Q: What does r2SCAN give for Ge2 Ir1 Mo1 (P21) (-2.4% biaxial strain in the (001) plane)?
A: The calculated VBM–CBM gap is 0.00 eV.

Task: estimate the PBEsol result for ZrHfO4 (P-4m2) (+1% biaxial strain in the (001) plane).
Answer: calculated VBM–CBM gap 4.02 eV

Task: estimate the PBE result for Co1 Cu1 Ru2 (Pmmm) (-3% biaxial strain in the (001) plane) (remark: doubtful).
Answer: density of states N(E) averaged over approximately E_F ± 0.2 eV 1.376 states/eV per atom and mean carrier speed at the Fermi energy 2.994 10⁵ m/s

Q: What does PBE+D3(BJ) give for Al4 S1 Se2 Te1 (P3m1) (+1.6% uniaxial strain along [1-100])?
A: The conduction-band effective mass is 0.45 m₀.

Q: What does PBE+U give for Li2 Ni3 O8 Ta1 (R-3m)?
A: The heat of formation is -1.85 eV atom⁻¹.

Q: What does PBE give for Ta6Ni6C (Fd-3m)?
A: The net magnetic moment μ is 0.00 μ_B/atom.

Task: estimate the r2SCAN result for Al1 Nb3 Pt1 Ta3 (R3) (on the lattice of Nb3Mo3PtAl).
Answer: density of states N(E) averaged over approximately E_F ± 0.2 eV 1.178 states/eV per atom

Q: What does PBEsol give for Nb3 O8 Ti1 (P2/m) (+1.5% uniaxial strain along [001], other dimensions held)?
A: The mean nearest-neighbour (NN) spacing is 2.002 Å, the shortest Nb–X distance (X in the first shell) is 2.018 Å and the maximum first-shell Nb–neighbour separation r_max is 2.069 Å.